Computed values

| formula | symmetry | system | method | remark | result |
|---|---|---|---|---|---|
| vitreous ZrSiO4 | - | one H2O molecule, at one cell's lowest site, centred 2.35 Å from the nearest atom of the undisturbed glass, closest contact H to O 1.55 Å, at rest | r2SCAN+rVV10 | a learned potential made the glass; for the intact gas, which may also react with the glass | harmonic wavenumber ν̃ of the highest-frequency guest mode in a rigid glass matrix 3400 1/cm; rigid-host harmonic frequency ω of guest mode 2 (in descending order of frequency) 3030 1/cm; 3rd highest guest harmonic frequency in the frozen-host approximation 1550 1/cm; 4th highest harmonic vibrational wavenumber of the guest in the rigid glass 920 1/cm; 5th highest harmonic vibrational wavenumber of the guest in the rigid glass 750 1/cm; 6th highest harmonic vibrational wavenumber of the guest in the rigid glass 670 1/cm |
| bulk PdCl2 | Pnnm | etch reaction PdCl2(s) + CH3CN(g) → PdCl2(CH3CN)(g) | r2SCAN+rVV10 | - | overall reaction energy per atom removed 1.60 eV |
| (NH2 + H)/AlN(10-10) at full coverage (one NH2 atop each surface Al, one H atop each surface N) | - | band of the bend of NH bonded to Al and Hf (mixed with the Al-N stretch of NH2 bonded to Al; the lower in wavenumber of 2 such; one mode per cell) at the reacting site after the step N-H* + HfCl4 → N-HfCl3* + HCl, 0.9 nm² cell | r2SCAN+rVV10 | not checked against measurements; noisy force constants; the product may have lower forms | infrared intensity I_⊥ (per cell, field perpendicular to the surface plane) 0.1 km/mol |
| Al2O3/GaN(0001) interface | - | Ga atom (bonded to 3 N at 1.86 to 1.87 Å; 3.2 Å from the defect's centre; 1.4 Å into the GaN from the interface at the Ga face (0001) of GaN) at an O vacancy with added 2 H (charge +4; 1.7 Å into the amorphous Al2O3 from the interface at the Ga face (0001) of GaN) in a stack | HSE06 ΔSCF | atoms' shifts narrowly missed their lab check; one small model of the interface; the glass has partly ordered; includes a wider rearrangement of the stack; the passivant doesn't stay bonded at the defect | Ga 2p CLS vs. the mean BE in the defect-free GaN interior 2.11 eV |
| adsorbate-free Ru(0001) | - | band of the symmetric Co-C stretch of CH bonded to two C and Co (one mode per cell) at the reacting site after the step CoCp(CO)2 → Co(C5H5)(CO)* + CO*, 1.0 nm² cell | rev-vdW-DF2 | such values missed their lab check in r2SCAN+rVV10; the product may have lower forms | harmonic vibrational wavenumber ν̃ 388 1/cm |
| Sc- and P-codoped o-HfO2 (Pca2₁), Sc at 6.25% and P at 6.25% of the cation sublattice | - | stress-free, one quasi-random Hf28Sc2P2O64 cell, single domain, axis 1 the long one and 3 along the polarization as counted from fluorite | r2SCAN+rVV10 | not checked against measurements | elastic tensor component C11 298 GPa; elastic tensor component C22 358 GPa; elastic tensor component C33 374 GPa; elastic tensor component C23 134 GPa; elastic tensor component C13 104 GPa; elastic tensor component C12 120 GPa |
| zinc-blende GaP | F-43m | N on P's site next to a vacancy of Ga, charge -2, spin 1/2, about C1 symmetry, nucleus: Ga with 4 P at 2.34 to 2.38 Å, 2.34 Å from the atom with the most spin | HSE06 | the isotropic part lacks core polarization | isotropic hf interaction constant a of ⁶⁹Ga -42.0 MHz; Ga-69 dipolar hyperfine constant A_dip (A∥ = A_iso + 2A_dip) 1.55 MHz |
| In-Ga-O in the amorphous phase (In:Ga at. ratio 1:1) | - | O atom (bonded to 2 In and 1 Ga at 1.83 to 2.17 Å), defect-free, quenched sample 7 | LAK on r2SCAN geometries | such values missed their lab check; a learned potential made the glass; the sign means little, as η is near 1 | ¹⁷O quadrupole coupling C_Q (eQV_zz/h) 4.03 MHz |
| α-cristobalite SiO2(101) with 4.9 Cl per nm² | - | etch step (*O)SiCl3 + HCl(g) + H2O(g) → *OH + H2O(g) + SiCl4(g) (HCl breaking the last Si-O back bond, with H2O as the proton's relay; once the site has reacted with 2 HCl), 1.63 nm² cell | transition-state theory on HSE06-D3(BJ)//r2SCAN+rVV10 with a CCSD(T) cluster correction | r2SCAN+rVV10 missed its lab check on barriers | log10 of the rate constant in s⁻¹ for reaction from the adsorbed state at 25 °C -20.2; log10 of the rate constant in s⁻¹ for reaction from the adsorbed state at 250 °C -7.0; log10 of the rate constant in s⁻¹ for reaction from the adsorbed state at 600 °C -0.1 |
| amorphous 2:3:1 indium-gallium-zinc oxide | - | O atom (bonded to 2 In and 1 Ga at 1.83 to 2.19 Å), defect-free, quenched sample 3 | LAK on r2SCAN geometries | such values missed their lab check; a learned potential made the glass | ¹⁷O quadrupole coupling C_Q (eQV_zz/h) -2.06 MHz |
| a single W adatom at a close-packed step of Ir(100) | - | - | transition-state theory on RPBE with r2SCAN+rVV10's prefactor | the same calculation in r2SCAN+rVV10 missed its lab check on barriers; the adatom is metastable, as it's lower once it enters or rearranges the surface | downhill hop rate across the step edge, per path, 25 °C 7.1e-21 s⁻¹; downhill hop rate across the step edge, per path, 100 °C 2.5e-14 s⁻¹; downhill hop rate across the step edge, per path, 250 °C 7.2e-07 s⁻¹; downhill hop rate across the step edge, per path, 400 °C 0.0099 s⁻¹ |
| Mo interstitial in a-Ge2As3Se5 | - | charge +4, Fermi level at mid-gap, mean over cells' lowest sites | r2SCAN | not checked against measurements; a learned potential made the glass; charge or spin leaves the guest in some cells; the guest binds to a flaw of the glass in some cells | heat of solution relative to bulk Mo 3.19 eV; solution energy relative to a free Mo atom -2.43 eV |
| short-circuited TiN(111)/Hf0.5Zr0.5O2(001)/TiN(111) capacitor with a polar Pca2_1 film and Ti-terminated electrodes | - | 8 cation planes thick, ordered alloy, rock-salt TiN strained to fit the film, abrupt single-domain model, polarization counted from cubic fluorite, with La in place of all the outermost cations and 1/2 O removed for each outermost cation at its top interface, polarized toward the top interface, at the interface that the polarization points toward | r2SCAN+rVV10 | not checked against measurements; the film reconstructed here | distance between the film's outermost cation plane and the first electrode plane 2.97 Å; buckling Δz of the first electrode plane 0.14 Å; σ_Bader (electrode half next to the interface) 1.02 e/nm²; ⟨q_Bader⟩ of the film's outermost O atoms -1.45 e; Δz_max of the film's O beyond its outermost cations 1.72 Å |
| wurtzite AlN co-doped with Mg (16.7% of cation sites) and Si (16.7% of cation sites) | - | (0001) film at -2% biaxial strain, one quasi-random Al32Mg8Si8N48 cell, uniform polarization reversal through the layered hexagonal structure | HSE06 on r2SCAN+rVV10 geometries | not checked against measurements | ferroelectric switching energy barrier 574.3 meV per formula unit |
| wurtzite GaN | - | Rh at an interstitial site, charge +2, spin 1/2, about Cs symmetry, nucleus: Rh with 6 N at 2.15 to 2.41 Å and 6 Ga at 2.29 to 2.72 Å, part of the defect and with the most spin | DD-PBE0 on HSE06 geometries | transition-metal guests' couplings missed their lab check; the orbital term is left out, and may be large | ¹⁰³Rh isotropic hyperfine coupling constant A_iso 35.0 MHz; anisotropic ¹⁰³Rh hyperfine constant b (A∥ = a + 2b) -21.2 MHz |
| diamond (C) | - | complex formed by a Si substitutional and a Be substitutional, charge -1, spin 1/2, about C3v symmetry, nucleus: Si with 3 C at 1.75 Å and 1 Be at 1.86 Å, part of the defect and with the most spin | DD-PBE0 on HSE06 geometries | - | ∫(ρ↑ − ρ↓) dV over the atom's Voronoi cell 0.285 electrons |
| monoclinic HfO2 | P21/c | vacancy of O next to interstitial H, on the O site with 3 Hf neighbours at a mean 2.08 Å, net spin 1 μB at charge 0 and 0 μB at charge -1, in a metastable form at charge -1 | r2SCAN | one charge is never the lowest (negative U); such values missed their lab check | E_rel (q = 0, from the q = -1 geometry) 1.64 eV |
| transition state 2 along the aqueous H2F3⁻ pathway cleaving Si-O in Si(CH3)2(OH)-OSi(OH)3, a cluster representing a low-k organosilicate | - | 3 further explicit waters, etchant at 1 mol/L, associative path; at this point: Si-O breaks | ωB97M-V/SMD//B3LYP-D4 | - | Wiberg bond index of the Si–O bond to the leaving group 0.22; intrinsic atomic orbital partial charge on the central silicon atom 1.72 e; IAO charge on the leaving O -0.89 e |
| ZnInGaO4 | R3m, No. 160 | vanadium incorporated on the Zn sublattice, ordered model, charge +1, 2 unpaired electrons, no free-carrier scattering, 1e20 defects/cm³, averaged over directions | r2SCAN + T-matrix and Boltzmann transport | this method missed its lab check on dopants that give free carriers; the defect's scattering is probably a little low; leaves out scattering by the defect's spin or reorientation; the real, disordered material conducts heat much less well | lattice thermal conductivity κ_L at 300 K including only the force-constant perturbation of the defect 23.0 W/mK |
| bixbyite Y2O3 | - | complex formed by Ca incorporated on the Y sublattice and Al incorporated on the Y sublattice, charge -1, on the Y site with 6 O at 2.25 to 2.33 Å, atom: O with 1 Al at 1.85 Å, 2 Y at 2.38 to 2.40 Å and 1 Ca at 2.57 Å, 1.8 Å from the defect | HSE06 ΔSCF on r2SCAN geometries | such values missed their lab check | ΔBE(O 1s) vs. defect-free bulk -0.31 eV |
| a Si dangling bond (backed by three Si) with P in place of the Si near the interface of HfSiO4 on Si(001) | - | 0.6 Å into the Si from interface 2, the lower (001) face of Si against HfSiO4 | HISS | one site in one model; shallow levels aren't counted | stable charge state throughout the Si band gap 0.00 e |
| inward migration of B at Si-terminated MnP-type RhSi(011) | - | axes b < a < c, 1.3 B atoms/nm², from its most stable site up to 2.15 Å deep to that 2.15 to 4.3 Å deep | r2SCAN+rVV10 on rescaled rev-vdW-DF2 geometries | not checked against measurements; metastable, as a structure with a displaced host atom lies lower | overall activation energy (no ZPE) 1.43 eV |
| single cobalt adatom supported on monolayer ZrS2 in the 1T phase | - | - | r2SCAN+rVV10 | this method missed its lab check on metal adatoms | E_ad, free-atom reference (negative for exothermic adsorption) -3.876 eV |
| La- and Ta-codoped o-ZrO2 (Pca2₁), La at 6.25% and Ta at 6.25% of the cation sublattice | - | (001) film at +2% biaxial strain, one quasi-random Zr28La2Ta2O64 cell, lowest unconstrained path found for polarization reversal in 32 formula units | r2SCAN+rVV10 | - | V‡ per cation site 35.78 Å³; theoretical energy band gap (at the transition state) 4.34 eV |